| Crystal | Symmetry | System | Method | Remark | Result |
|---|---|---|---|---|---|
| CaPdAlSi<sub>2</sub> | I-4m2, no. 119 | - | optB88-vdW | - | theoretical E<sub>g</sub> 0.0 eV |
| Na<sub>2</sub>SnGeI<sub>6</sub> | R3, no. 146 | - | DFT-r2SCAN | - | elastic stiffness coefficient c<sub>33</sub> 9.47 GPa; elastic stiffness coefficient c<sub>44</sub> 5.36 GPa; ν<sub>H</sub> 0.248; polycrystalline longitudinal sound velocity 1.742 km s⁻¹; aggregate shear-wave velocity V<sub>S</sub> 1.008 km s⁻¹; Θ<sub>D</sub> (elastic) 96.84 K |
| VWSe<sub>2</sub>Te<sub>2</sub> | P-6m2, no. 187 | - | SOGGA | - | net spin moment 0.2 μB per atom |
| V<sub>3</sub>B<sub>4</sub> | Immm, no. 71 | ε_[100] = -2%, uniaxial | HISS | - | theoretical E<sub>g</sub> 0.0 eV |
| BaLaZn<sub>2</sub>In<sub>2</sub> | P-3m1, no. 164 | - | MACE-MPA-0 (machine-learned potential) | - | mean atomic volume 29 Å3/atom |
| rhombohedral Hg₅SSeTe₃ | R3m | +2% axial strain along [0001] at fixed cross-section | HSE12 | - | theoretical E<sub>g</sub> 0.0 eV |
| Sc2PSe | P4/mmm | - | TPSS | - | mean atomic volume 19 Å3/atom |
| Li<sub>2</sub>CaMg<sub>3</sub>Au<sub>6</sub> | Cmmm, no. 65 | - | optB88-vdW | doubtful: it includes the strain energy of another functional's geometry | heat of formation -0.7 eV/atom |